the Y$_6$Rh$_5$Cu(010) surface (space group No. 65) (14.3 Å thin film) was studied in HISS, where its density of states within about 0.2 eV of the Fermi energy equals 0.519 states/eV per atom. Within vdW-DF-cx+SOC, Na2MnH6 (space group Fm-3m) is found to have a maximum local spin moment of 3.022 μ_B and a highest atom-resolved orbital moment m$_L$ in absolute value of 0.002 μ_B. Within SCAN+rVV10, the Pb$_2$CdTe$_3$(001) surface (space group No. 71) (19.9 Å thin film) is found to have a VBM depth below vacuum of 4.59 eV. Within r2SCAN+rVV10, CdSnS$_2$ (space group No. 123) is found to have a lattice parameter a of 3.963 Å and a length of lattice vector c of 5.582 Å.